Computed values

Sn3SeTe2 [I4/mmm] by mBEEF => volume 30.3 Å³/atom
ordered Pb3MgTe0.5S0.5Se3 [I4mm] by DFT-PBEsol => energy of formation -0.62 eV/atom